Simulation summary

Crystal  Case  Method  Remark  Stable charge state at the a-In₂O₃ VBM [e]  Stable charge state with the Fermi level at the conduction band minimum of a-In₂O₃ [e]
an O vacancy near the interface of amorphous HfO2 on amorphous In2O3  6.5 Å into the amorphous In2O3 from interface 2, at a site bonded to 4 In  TASK  one site in one model; shallow levels aren't counted; a lower structure may be missing  2  0.00